{"formula": "rock-salt NaF", "sg": "Fm-3m", "case": "+3% biaxial strain in the (111) plane, other dimensions held", "xc": "HSE06", "calculated direct band gap [eV]": 8.234, "expt.": "unstrained NaF (NaCl structure, Fm-3m): band gap 11.6 eV"}